Task: estimate the r²SCAN+U result for rhombohedral Mn₂Fe₃Nb(PO₄)₆ (space group R3).
Answer: rigidity modulus 55.7 GPa, Young modulus 147 GPa, ν 0.32, crystal density 3.46 g cm⁻³, inverse volume compressibility 132 GPa and universal elastic anisotropy index 0.13